The ligand transfer F* + HI → I* + HF, which hands I to a top Zn atom (originally bonded to 4 F and 1 O) on fluorinated wurtzite ZnO (10-10) surface with an F coverage of 11.9 nm⁻² (lateral cell area of 1.34 nm²) was studied in r2SCAN+rVV10 (remark: the surface is metastable, as it has a lower form), where its bond distance of the new I–Zn bond in the final state equals 2.61 Å.